Calculated properties

HSE06 gives amorphous indium antimony oxide (In:Sb = 5:1 in atomic ratio) with interstitial hydrogen (site-averaged (n = 5), hydroxyl O bound to 1 In and 1 Sb) (remark: a learned potential made the glass; not checked against measurements) a lowest single-hop oxygen-to-oxygen proton migration barrier, charge +1 of 0.72 eV.